Calculated properties

- adsorbate-free W (110) facet, surface W atom (bonded to 10 W, and to C and Mo of the adsorbate; level with the adsorbate-free surface's top heavy atom; one of 3 alike) beside reacted Mo(CO)6 (split into C5MoO5 (on W) and CO (on W)), coverage 0.88 per nm²: PBEsol ΔSCF on r2SCAN+rVV10 geometries (remark: its lab check passed, but had no case like this; other products may be lower) Fermi-referenced W 4f7/2 XPS binding energy calibrated to a single measured peak 31.15 eV, W 4f7/2 binding energy shift relative to the substrate peak -0.24 eV